crystal & space group & case & functional & result \\
\hline
Ba3WO6 & P21/c & - & TASK & calculated widest gap near the Fermi level 3.971 eV; calculated gap between filled and empty levels 3.971 eV \\
(110)-oriented Ge1 Ir1 Ta1 surface & F$\bar{4}$3m & 6.3 Å film & DFT-PBEsol & surface energy 2.61 J/m2 \\